Simulation summary

HSE06 on r2SCAN geometries run on amorphous InGaZnO4 of low density (5.24 g/cm³), O atom (bonded to 2 Ga and 1 Zn at 1.86 to 2.04 Å), defect-free, quenched sample 4 (remark: such values missed their lab check; a learned potential made the glass) finished: quadrupole coupling C_Q of ¹⁷O = 6.40 MHz
r2SCAN+rVV10 run on dried a-SiO₂ with strained, exposed Si sites and 1.4 free OH/nm², reaction Si3H8 → SiH2(SiH3)* + SiH3* (opening one of the surface's Si-O bonds), slab cell with a surface area of 1.45 nm² (remark: not checked against measurements; one patch of a glass that a learned potential made; the slab has a lower form) finished: reaction energy (from the separated reactants to the adsorbed products) = -1.31 eV